Calculated properties

RuAs2(010) (Pnnm) with a SrGa4O7(100) (C2/c) overlayer by r²SCAN+rVV10 => work of separation 1.38 J/m2, minimum interfacial distance 1.90 angstrom, dipole-induced potential shift at the interface 0.153 eV
GeSi7 (P-43m, no. 215) by hybrid DFT (HSE06) => computed E_g (direct) 0.96 eV, computed band-gap energy (incl. SOC) 0.93 eV
RuAl(111) (Pm-3m) with a Sr(0001) (P6_3/mmc) overlayer, lattice match 2 by r²SCAN+rVV10 => work of separation 3.08 J/m2, minimum interfacial distance 3.03 angstrom, work function of the film minus that of the substrate -1.71 eV
P4/n SrBr2(001) on F-43m ZnTe(100) by r²SCAN+rVV10 with HSE06 band edges => VBM of the film relative to the substrate -2.42 eV, CBM of the film relative to the substrate 1.05 eV
BaCO3(001) (Pnma) grown on Ba2TiSi2O8(110) (P4bm), lattice match 2 by r²SCAN+rVV10 with HSE06 band edges => VBM of the film relative to the substrate 0.189 eV, CBM of the film relative to the substrate 0.592 eV
NdCuS2(001) (P2_1/c) with a Pt(111) (Fm-3m) overlayer, lattice match 2 by r²SCAN+rVV10 => minimum interfacial distance 2.22 angstrom, dipole-induced potential shift at the interface 0.876 eV
MgTe2O5(010) (Pbcn) with a ThSe(100) (Fm-3m) overlayer by r²SCAN+rVV10 => minimum interfacial distance 2.10 angstrom, dipole-induced potential shift at the interface -1.53 eV
MgAl2C2(0001) (P-3m1) with a VN(100) (Fm-3m) overlayer by r²SCAN+rVV10 (remark: this method failed a lab check: work of separation) => work of separation 1.58 J/m2
BeSiN2(100) (Pna2_1) with a PtGe2(010) (Pnnm) overlayer by r²SCAN+rVV10 with HSE06 band edges (remark: this method failed a lab check: a barrier's change between two metals on one substrate) => Schottky barrier Φ_n 3.82 eV, Schottky barrier Φ_p 2.68 eV
Sb2Te2Se(0001) (R-3m) with an Al(111) (Fm-3m) overlayer by r²SCAN+rVV10 (remark: this method failed a lab check: work of separation) => work of separation 0.477 J/m2
Fm-3m TiN(100) on Pnma BaBr2(001), fit 2 by r²SCAN+rVV10 => minimum interfacial distance 2.89 angstrom, dipole-induced potential shift at the interface -0.101 eV
PbSe(100) (Fm-3m) with a BaZrO3(100) (Pm-3m) overlayer by r²SCAN+rVV10 => work of separation 1.14 J/m2, minimum interfacial distance 2.79 angstrom, dipole-induced potential shift at the interface -0.453 eV